At the RPBE level, Ti diffusion along the Σ3(111)[1-10] symmetric tilt GB in fcc Rh (remark: the same calculation in r2SCAN missed its lab check) shows a solute segregation energy from the preferred site in bulk rhodium (negative for binding) of -0.08 eV.